DFT results

Within r2SCAN+rVV10, Mo(C₆H₆)₂ on the bare RuO₂(110) surface (undissociated, 0.85 molecules/nm²) (remark: partly dissociated, with a bond stretched by over 18%; the slab's magnetism is unchecked; the slab's magnetism is probably much exaggerated; at best metastable, as a reacted form is lower in r2SCAN+rVV10) is found to have a shortest bond from adsorbate Mo to surface Ru of 2.41 Å, a largest change in Mo-C bond length on adsorption of 1.624 Å and a largest change in C-C bond length on adsorption of -0.041 Å.